C18H16F4N2 (space group P-1) was studied in r2SCAN+rVV10 shifted to the HSE06 gap, where its refractive index at long wavelengths equals 1.74, its electronic permittivity equals 3.04, its refractive index at 589 nm equals 1.80, its birefringence at long wavelengths equals 0.459, its birefringence at 589 nm equals 0.533 and its Abbe number equals 19.
NaPbCuF6 (space group P312) was studied in r2SCAN shifted to the HSE06 gap, where its refractive index at long wavelengths equals 1.86, its electronic permittivity equals 3.48, its refractive index at 589 nm equals 2.21, its birefringence at long wavelengths equals 0.077, its birefringence at 589 nm equals 0.210 and its onset of direct absorption at 1 per μm equals 2.44 eV.
CuGe2P3 (space group Cc) was studied in r2SCAN shifted to the HSE06 gap, where its refractive index at long wavelengths equals 3.74, its electronic permittivity equals 14.0, its refractive index at 589 nm equals 4.67, its birefringence at long wavelengths equals 0.137, its birefringence at 589 nm equals 0.571 and its onset of direct absorption at 1 per μm equals 1.22 eV.
Within r2SCAN shifted to the HSE06 gap, LiBH3 (space group C2/m) is found to have a refractive index at long wavelengths of 1.75, an electronic permittivity of 3.08, a refractive index at 589 nm of 1.78, a birefringence at long wavelengths of 0.043, a birefringence at 589 nm of 0.048 and a Abbe number of 41.